## C2 Sc3 [R-3c]
r2SCAN results
unscreened plasma frequency: 2.30 eV
square root of the mean-square Fermi velocity: 2.22 ×10⁵ m/s
λ × ρ0: 22.4 ×10⁻¹⁶ Ω m²
ωp,min: 1.64 eV
largest intraband plasma frequency: 3.24 eV
ρλ product along the best axis: 12.6 ×10⁻¹⁶ Ω m²